When the reaction [C4H9S]* + MoO2(acac)2 → acac* + [C4H9S]MoO2(acac) (MoO2(acac)2 = bis(acetylacetonato)dioxomolybdenum) at a full inhibitor layer of butanethiol (bound by BuSH → C4H9S* + ½ H2; 5.6 per nm²), less one molecule per cell, on bare TiN(100) surface (supercell area of 1.78 nm²) is calculated with optB88-vdW//r2SCAN+rVV10 (remark: not checked against measurements; a higher saddle may lie on the way; a structure isn't fully relaxed; from a constrained structure, not a true saddle; its electronic state is in doubt; the reference layer relaxed to a lower form), the activation energy from the adsorbed state is 3.33 eV.